DFT results

Within r2SCAN+rVV10 + SOC, hydrogen adatom on a single layer of GaTe in vacuum, with no substrate (remark: the same atoms are lower as another defect; such values missed their lab check) is found to have a transition level above valence band (+1/0) of 0.98 eV, a transition level below conduction band (+1/0) of 0.73 eV, a transition level relative to the vacuum level (+1/0) of -4.43 eV, a transition level above valence band (0/-1) of 1.40 eV, a transition level below conduction band (0/-1) of 0.31 eV and a transition level relative to the vacuum level (0/-1) of -4.00 eV.
A Ga atom (bonded to 5 O; 3.79 Å from the defect) at an O vacancy holding two H (charge 0; as two H on metals; the missing O was bonded to 1 In, 1 Ga and 2 Zn; nearest metals Ga at 1.9 Å, Zn at 2.1 Å, Zn at 2.1 Å, In at 2.4 Å and Zn at 3.3 Å) in amorphous InGaZnO_x (In/Ga/Zn molar ratio 2/1/3) was studied in r²SCAN (remark: such values missed their lab check; a learned potential made the glass), where its quadrupole coupling C_Q of ⁷¹Ga equals 5.7 MHz and its field-gradient asymmetry η equals 0.34.
monoclinic (P21/c) HfO2 with Nd on 18.8% of the cation sites and compensating vacancies on 4.69% of the O sites (stress-free, one quasi-random Hf26Nd6O61 cell) was studied in HSE06 on r2SCAN+rVV10 geometries (remark: not checked against measurements; the polar phase is strongly distorted; 4f levels left out), where its highest filled level relative to the polar Pca21 phase's (aligned at the anions) equals -0.04 eV and its lowest empty level relative to the polar Pca21 phase's (aligned at the anions) equals 0.35 eV.
Within ωB97M-V/SMD//B3LYP-D4, the oxidation of a model Si(100) site by H2O2 in water (Si-Si bond of SiF2-Si, edge of a Si10 cage with H caps) (3 extra explicit H2O, [etchant] = 1 M, multistep oxidation pathway) (remark: this method missed its lab check) is found to have an electronic energy of the reactant complex relative to the separated reactants of -31.7 kJ/mol, an electronic energy of the first transition state relative to the separated reactants (Si-O forms and H transfer) of -18.5 kJ/mol, an electronic energy of the intermediate relative to the separated reactants (adduct) of -24.3 kJ/mol, an electronic energy of the second transition state relative to the separated reactants (Si-O forms, Si-Si breaks, O-O breaks and H transfer) of -1.0 kJ/mol and an electronic energy of the product complex relative to the separated reactants of -548.8 kJ/mol.
Within r2SCAN+rVV10//rev-vdW-DF2, the reaction Al(N(CH3)2)* → Al* + N(CH3)2* on Al-terminated γ-TiAl(110) (remark: the same calculation in rev-vdW-DF2 missed its lab check; the slab's lower magnetic state isn't used) is found to have an activation barrier from the adsorbed reactant of 1.17 eV.
Within harmonic transition-state theory on rev-vdW-DF2, the reaction NbI5* + Si* → NbI4* + SiI* on Si-terminated NbSi2(10-12) (remark: this method missed its lab check on barriers; the surface itself rearranges; a pose with a barely broken bond is lower; only an estimate, as no saddle converged) is found to have a log10 of the backward rate constant in s⁻¹ (300 °C, per site at unit coverages) of -3.1.
Within transition-state theory on optB88-vdW//r2SCAN+rVV10 (no better than guessing on published processes), the initial uptake of tetrakis(dimethylamido)hafnium after the inhibitor (dimethylamino)trimethylsilane (100 Pa; a full layer wherever it stays) on Si0.5Ge0.5(100)-(2×1), with one H on each dimer atom versus amorphous HfO2 with 6.7 OH per nm² (precursor pressure of 10 Pa) (remark: r2SCAN+rVV10 missed its lab check on sticking probabilities; first steps on ideal surfaces, not a film's selectivity; one patch of a glass that a learned potential made; the limits are for a further step that takes 1 s or no time; this approach missed its lab check on selectivity; uptake on H-terminated SiGe may be too low; uptake on HfO2 is rough) is found to have a lower limit of log10 of the uptake rate on H-terminated SiGe over that on HfO2 (150 °C) of 0.5, a lower limit of log10 of the uptake rate on H-terminated SiGe over that on HfO2 (250 °C) of 1.4, a upper limit of log10 of the uptake rate on H-terminated SiGe over that on HfO2 (150 °C) of 13.4 and a upper limit of log10 of the uptake rate on H-terminated SiGe over that on HfO2 (250 °C) of 11.6.
Within PBEsol on r2SCAN+rVV10 geometries, a free-standing (100) film of 6 cation layers cut from rutile (P42/mnm) GeO2 (bare) (remark: not checked against measurements) is found to have a surface energy (mean of both faces) of 1.03 J/m2, an energy relative to the bulk rutile (P42/mnm) phase of 272.4 meV per cation and a magnitude of the difference between its faces' vacuum levels of 0.00 eV.